{"formula": "Y5As3", "sg": "P63/mcm", "case": "Sr_Y (15-fold site), substitution level 1/20", "xc": "DFT (PBEsol)", "electronic density of states near the Fermi level (within about 0.4 eV) [states/eV per atom]": 0.732}
{"formula": "Al3Ru2", "sg": "I4/mmm", "case": "Fe_Al (next to 6 Al and 8 Ru), substitution level 1/15", "xc": "HSE06 hybrid DFT", "electronic density of states near the Fermi level (within about 0.4 eV) [states/eV per atom]": 0.212, "spin polarization near EF [%]": -2.30, "net μ_spin per cell [Bohr magnetons]": 3.454, "maximum local spin moment [Bohr magnetons]": 3.595}
{"formula": "SnTaHf2S8", "sg": "P3m1", "xc": "r2SCAN+SOC", "electronic density of states near the Fermi level (within about 0.4 eV) [states/eV per atom]": 0.196}
{"formula": "Cu4YMg", "sg": "F-43m", "case": "neutral V_Y, calculated in a cell of 24 atoms", "xc": "r2SCAN+SOC", "electronic density of states near the Fermi level (within about 0.4 eV) [states/eV per atom]": 0.490}
{"formula": "WScMg2O6", "sg": "R3", "case": "Sr_Mg (site 2 of 2), substitution level 1/8", "xc": "r2SCAN-L", "electronic density of states near the Fermi level (within about 0.4 eV) [states/eV per atom]": 0.552}
{"formula": "ZnMn3C2", "sg": "P63/mmc", "case": "neutral C_Zn, calculated in a cell of 48 atoms", "xc": "HSE12", "electronic density of states near the Fermi level (within about 0.4 eV) [states/eV per atom]": 0.230, "spin polarization near EF [%]": -6.60, "net μ_spin per cell [Bohr magnetons]": 63.89, "maximum local spin moment [Bohr magnetons]": 3.044}
{"formula": "Sr2Zr2Sb2OF2", "sg": "I4/mmm", "case": "neutral F interstitial, 36-atom cell", "xc": "r2SCAN meta-GGA", "electronic density of states near the Fermi level (within about 0.4 eV) [states/eV per atom]": 0.263}
{"formula": "Zn2Co3Ge2", "sg": "R-3m", "xc": "HSE06 hybrid DFT", "electronic density of states near the Fermi level (within about 0.4 eV) [states/eV per atom]": 0.390}
{"formula": "AuPtTi", "sg": "I4mm", "xc": "HSEsol", "electronic density of states near the Fermi level (within about 0.4 eV) [states/eV per atom]": 0.303}
{"formula": "Al5Ga", "sg": "P-3m1", "xc": "r2SCAN meta-GGA", "electronic density of states near the Fermi level (within about 0.4 eV) [states/eV per atom]": 0.381}
{"formula": "Mo3TaSe4Te4", "sg": "P1", "case": "neutral V_Se (site 2 of 4), calculated in a cell of 24 atoms", "xc": "optB88-vdW", "electronic density of states near the Fermi level (within about 0.4 eV) [states/eV per atom]": 0.180}
{"formula": "In2B2Sb3As", "sg": "Cm", "xc": "r2SCAN+rVV10", "electronic density of states near the Fermi level (within about 0.4 eV) [states/eV per atom]": 0.166}
{"formula": "GaAgPdPt", "sg": "P4mm", "case": "neutral V_Ga, calculated in a cell of 32 atoms", "xc": "r2SCAN+SOC", "electronic density of states near the Fermi level (within about 0.4 eV) [states/eV per atom]": 0.268}
{"formula": "W3TaS7Te", "sg": "P3m1", "case": "As_S (site 3 of 7), substitution level 1/28", "xc": "rev-vdW-DF2", "electronic density of states near the Fermi level (within about 0.4 eV) [states/eV per atom]": 0.294}
{"formula": "Ru2TaTi3", "sg": "P4/mmm", "case": "neutral Ru_Ti (8-fold site), calculated in a cell of 24 atoms", "xc": "DFT (PBEsol)", "electronic density of states near the Fermi level (within about 0.4 eV) [states/eV per atom]": 0.875}
{"formula": "Ti6PdSn", "sg": "Pm-3", "case": "neutral Ti-on-Sn antisite, 32-atom cell", "xc": "r2SCAN+D3(BJ)-ATM+SOC", "electronic density of states near the Fermi level (within about 0.4 eV) [states/eV per atom]": 1.279}
{"formula": "delafossite PdCoO2", "sg": "R-3m", "case": "Ti substituting for Co, 1 in 7", "xc": "DFT-LDA", "remark": "doubtful", "electronic density of states near the Fermi level (within about 0.4 eV) [states/eV per atom]": 0.427}
{"formula": "Al6CuNiPt2", "sg": "P3m1", "case": "neutral V_Al (next to 3 Cu and 3 Pt), calculated in a cell of 30 atoms", "xc": "r2SCAN+SOC", "electronic density of states near the Fermi level (within about 0.4 eV) [states/eV per atom]": 0.230}
{"formula": "Pt5Fe", "sg": "C2/m", "xc": "SCAN+rVV10", "electronic density of states near the Fermi level (within about 0.4 eV) [states/eV per atom]": 0.857, "spin polarization near EF [%]": -14.02, "maximum local spin moment [Bohr magnetons]": 3.466}
{"formula": "Nb3Sr2KO9", "sg": "P-3m1", "case": "Ca_Sr, substitution level 1/4", "xc": "DFT (PBEsol)", "electronic density of states near the Fermi level (within about 0.4 eV) [states/eV per atom]": 0.210}
{"formula": "NbTaCAs", "sg": "P-6m2", "case": "Bi_As (next to 6 Nb), substitution level 1/8", "xc": "r2SCAN meta-GGA", "electronic density of states near the Fermi level (within about 0.4 eV) [states/eV per atom]": 0.337}
{"formula": "Ni5GaBi", "sg": "P4/mmm", "xc": "r2SCAN meta-GGA", "electronic density of states near the Fermi level (within about 0.4 eV) [states/eV per atom]": 0.674}
{"formula": "Ni2In3Bi", "sg": "Fmm2", "xc": "r2SCAN meta-GGA", "electronic density of states near the Fermi level (within about 0.4 eV) [states/eV per atom]": 0.476}
{"formula": "BiSnTi4N2", "sg": "P-6m2", "case": "neutral V_Ti (site 1 of 2), calculated in a cell of 32 atoms", "xc": "BLYP", "electronic density of states near the Fermi level (within about 0.4 eV) [states/eV per atom]": 0.653}
{"formula": "AgPt9Mg2", "sg": "P4/mmm", "case": "Cu_Mg, substitution level 1/4", "xc": "r2SCAN+SOC", "electronic density of states near the Fermi level (within about 0.4 eV) [states/eV per atom]": 0.778}
{"formula": "Al4B4N7P", "sg": "Pm", "case": "Si_B (site 3 of 4), Si doping level: 25%", "xc": "r2SCAN meta-GGA", "electronic density of states near the Fermi level (within about 0.4 eV) [states/eV per atom]": 0.074}
{"formula": "VRuFePt", "sg": "Pmmm", "case": "neutral Fe-on-Ru antisite, 32-atom cell", "xc": "DFT (PBEsol)", "remark": "doubtful", "electronic density of states near the Fermi level (within about 0.4 eV) [states/eV per atom]": 0.891, "spin polarization near EF [%]": -22.40, "net μ_spin per cell [Bohr magnetons]": 12.49, "maximum local spin moment [Bohr magnetons]": 1.913}
{"formula": "TiNb2Ta3C6", "sg": "P-1", "case": "neutral V_C (next to 2 Nb, 3 Ta and 1 Ti), calculated in a cell of 24 atoms", "xc": "HSE12+SOC", "electronic density of states near the Fermi level (within about 0.4 eV) [states/eV per atom]": 0.237}
{"formula": "ZrCo4Au", "sg": "F-43m", "case": "Ir substituting for Co, 1 in 16", "xc": "r2SCAN+rVV10", "electronic density of states near the Fermi level (within about 0.4 eV) [states/eV per atom]": 0.906, "spin polarization near EF [%]": -54.17, "maximum local spin moment [Bohr magnetons]": 1.799}
{"formula": "Pt9Mg2Ca", "sg": "R-3m", "xc": "r2SCAN meta-GGA", "electronic density of states near the Fermi level (within about 0.4 eV) [states/eV per atom]": 0.581}
{"formula": "Ta3Mn", "sg": "Pm-3n", "case": "Nb substituting for Ta, 1 in 24", "xc": "DFT (PBEsol)", "electronic density of states near the Fermi level (within about 0.4 eV) [states/eV per atom]": 1.063}
{"formula": "Zr2Ti2VC5", "sg": "R-3m", "case": "neutral Ti vacancy, 40-atom cell", "xc": "r2SCAN meta-GGA", "electronic density of states near the Fermi level (within about 0.4 eV) [states/eV per atom]": 0.268}